Calculations on NiPt₃Ge₂Si₂ [Pm] (+1.5% shear strain between [010] and [100]) with r2SCAN yield an electronic DOS in a window of about ±0.2 eV centered on the Fermi energy of 0.264 states/eV per atom.
Calculations on a sheet of TaSnSe4 with PBE yield an electronic DOS in a window of about ±0.2 eV centered on the Fermi energy of 0.445 states/eV per atom.